First-principles data

- low-density amorphous InGaZnO4 (4.75 g/cm³), O atom (bonded to 2 In and 1 Ga; 3.62 Å from the defect) at interstitial H (charge +1; as a hydroxyl; nearest metals Zn at 2.6 Å, In at 2.6 Å, In at 2.7 Å, Ga at 3.3 Å and Ga at 3.6 Å): HSE06 on r²SCAN geometries (remark: such values missed their lab check; a learned potential made the glass; includes a lasting rearrangement of the glass) electric quadrupole coupling constant C_Q of the O-17 nucleus 5.31 MHz
- amorphous oxide with a metal composition of In:Ga:Zn = 3:1:2, O atom (of a hydroxyl; neighbours In at 2.15 Å (which has 6 O), In at 2.17 Å (6 O), Zn at 2.25 Å (5 O); H at 0.970 Å; 0.97 Å from the defect) at interstitial H (charge -1; as a hydroxyl; nearest metals In at 2.6 Å, In at 2.6 Å, Ga at 2.7 Å, Zn at 2.8 Å and In at 3.1 Å): DFT-r2SCAN (remark: such values missed their lab check; a learned potential made the glass; it may ionize in a larger cell; metals trap two of the electrons, and in HSE06 such forms are almost never as stable as charge +1) electric quadrupole coupling constant C_Q of the O-17 nucleus -5.37 MHz, quadrupole asymmetry parameter η 0.74
- amorphous oxide with a metal composition of In:Ga:Zn = 4:2:3, O atom (bonded to 3 In and 1 Ga; 3.74 Å from the defect) at an O vacancy holding one H (charge -1; as H on metal; the missing O was bonded to 2 In and 2 Zn; nearest metals Zn at 1.8 Å, Zn at 1.9 Å, In at 2.1 Å, In at 2.5 Å and Zn at 3.6 Å): HSE06 on r²SCAN geometries (remark: such values missed their lab check; a learned potential made the glass; it may ionize in a larger cell; metals trap two of the electrons, and in HSE06 such forms are almost never as stable as charge +1) electric quadrupole coupling constant C_Q of the O-17 nucleus 1.86 MHz
- amorphous Ga-Zn oxide (Ga:Zn = 1:2), O atom (bonded to 2 Ga and 2 Zn; 3.38 Å from the defect) at an O vacancy (charge 0; the missing O was bonded to 2 Ga and 2 Zn; nearest metals Ga at 1.6 Å, Ga at 1.7 Å, Zn at 2.6 Å, Zn at 2.8 Å and Zn at 3.3 Å): HSE06 on r²SCAN geometries (remark: such values missed their lab check; a learned potential made the glass; includes a lasting rearrangement of the glass) electric quadrupole coupling constant C_Q of the O-17 nucleus -2.63 MHz
- amorphous oxide with a metal composition of In:Ga:Zn = 2:1:1, O atom (bonded to 2 In and 1 Ga at 1.97 to 2.07 Å), sample 1, generated by quenching, no defect introduced: LAK on r²SCAN geometries (remark: such values missed their lab check; a learned potential made the glass) electric quadrupole coupling constant C_Q of the O-17 nucleus 3.73 MHz
- amorphous ternary oxide containing gallium and zinc in a mole ratio of 1 to 1, O atom (bonded to 1 Ga and 3 Zn; 3.00 Å from the defect) at interstitial H (charge +1; as a hydroxyl; nearest metals Zn at 2.3 Å, Zn at 2.4 Å, Zn at 2.5 Å, Zn at 2.8 Å and Zn at 3.2 Å): HSE06 on r²SCAN geometries (remark: such values missed their lab check; a learned potential made the glass) electric quadrupole coupling constant C_Q of the O-17 nucleus 3.42 MHz